DFT results

(001)-oriented CoAc2N2 surface (I4/mmm) by DFT-PBEsol => workfunction 2.96 eV